Calculated properties

Na6Be8O11 [P-1], holes in the valence band | HSE06 + SOC | maximum power factor per unit relaxation time (PF/τ) at room temperature 12 ×10¹⁰ W/(m K² s) | maximum power factor per unit relaxation time (PF/τ) at 600 K 13 ×10¹⁰ W/(m K² s) | maximum power factor per unit relaxation time (PF/τ) at 900 K 13 ×10¹⁰ W/(m K² s)
antimony(V) fluoride [C2/c] | r²SCAN+rVV10 | cell volume per atom 13.4 Å³ per atom
calcium selenate [Cmce], temperature: 300 K | r²SCAN | 100 × F_cubic/F_harmonic at classical thermal displacements 15 | percent 4-phonon contribution to τ⁻¹ of heat-carrying phonons 12 | tunnelling contribution as a percentage of thermal conductivity 11
Ca2MnTiO6 [P21/c] | r²SCAN+U and HSE06 | wavenumber of the most intense infrared band 247 cm^-1 | intensity of the strongest infrared line 3734 km/mol | total IR intensity 18218 km/mol | maximum polar-mode LO frequency ωLO 801 cm^-1
silver indium disulfide [R-3m] | HSE06 + SOC | thermopower S (undoped, a direction, 600 K) -248 uV/K | thermopower S (undoped, a direction, 900 K) -154 uV/K | intrinsic Scc(600 K) 134 uV/K | intrinsic Scc(900 K) 95 uV/K
YAg2 [I4/mmm] | r²SCAN | phonon energy ħω below which 50% of the resistivity ρ(77 K) arises 10 meV
rhodium orthophosphate [Imma], mobile electrons | r²SCAN + SOC | maximum power factor per unit relaxation time (PF/τ) at room temperature 27 ×10¹⁰ W/(m K² s) | maximum power factor per unit relaxation time (PF/τ) at 600 K 37 ×10¹⁰ W/(m K² s) | maximum power factor per unit relaxation time (PF/τ) at 900 K 38 ×10¹⁰ W/(m K² s)
Ag2InAlO4 [P-3m1] | r²SCAN + SOC (remark: The undoped crystal's own electrons and holes change the coefficient by 10 μV/K or more up to 10¹⁸ per cm³ at 900 K, and the second set's often at heavier doping and lower temperature too. Those values hang on the gap, and on giving electrons and holes the same relaxation time. r2SCAN usually makes a gap too narrow. HSE06 gives these bands a gap of 2.03 eV) | intrinsic a-axis conductivity normalised by the relaxation time τ at 900 K 0.016 ×10¹⁸ per Ω m s | σc/τ (undoped, 900 K) 0.020 ×10¹⁸ per Ω m s
Ca7Mg2N6 [C2/m] | r²SCAN | root-mean-square displacement of Ca along one axis at 0 K 0.051 Å | root-mean-square displacement of Mg along one axis at 0 K 0.052 Å | root-mean-square displacement of N along one axis at 0 K 0.062 Å
La2ZnCoO6 [R-3] | r²SCAN+U | √⟨u_c²⟩ of La at 298 K 0.073 Å | rms vibrational amplitude of lanthanum in a direction perpendicular to c at 298 K 0.074 Å | √⟨u_c²⟩ of Zn at 298 K 0.067 Å | rms vibrational amplitude of zinc in a direction perpendicular to c at 298 K 0.068 Å | √⟨u_c²⟩ of Co at 298 K 0.055 Å | rms vibrational amplitude of cobalt in a direction perpendicular to c at 298 K 0.055 Å
ordered Mg0.5Zn0.5S [Cm], mobile electrons | r²SCAN + SOC | maximum power factor per unit relaxation time (PF/τ) at room temperature 2.0 ×10¹⁰ W/(m K² s) | maximum power factor per unit relaxation time (PF/τ) at 600 K 5.5 ×10¹⁰ W/(m K² s) | maximum power factor per unit relaxation time (PF/τ) at 900 K 12 ×10¹⁰ W/(m K² s)
Y2GeTaN5 [Cmc21] | HSE06 + SOC | intrinsic carrier concentration at 600 K 6.6e+14 per cm³ | intrinsic carrier concentration at 900 K 5.5e+16 per cm³
Pb2Ge(SeO3)4 [P21/c], at 600 K | r²SCAN | lattice thermal conductivity along the a axis 1.0 W m⁻¹ K⁻¹ | κL along b 0.79 W m⁻¹ K⁻¹ | c-axis lattice thermal conductivity 1.1 W m⁻¹ K⁻¹
A15 V3Co, temperature: 600 K | r²SCAN | ω at 50% κph accumulation 168 cm^-1 | ω at 90% κph accumulation 268 cm^-1
Cs2Te5 [Cmcm], mobile electrons | HSE06 + SOC | maximum power factor divided by relaxation time at room temperature with a Seebeck coefficient magnitude of at least 100 μV/K 7.9 ×10¹⁰ W/(m K² s)
NaSr3TaO6 [R-3c] | r²SCAN | cell volume per atom 14.6 Å³ per atom